| Compound | Space group | Case | Method | Surface energy [J/m2] |
|---|---|---|---|---|
| YHg3 | P6_3/mmc, hexagonal | (0001) face, thickness t = 9.7 Å | PET-OMAD-S (machine-learned potential) | 0.79 |
| Sc2SiSe | R-3m, rhombohedral | (11-20) face, thickness t = 5.7 Å | PET-OMAD-S (machine-learned potential) | 1.46 |
| MoCr | Cmmm | (010) surface, 8.5 Å film | DFT-PBEsol | 3.07 |
| bismuth trifluoride | P-3c1, trigonal | (0001) face, thickness t = 10.7 Å | DFT-HSE06 | 0.24 |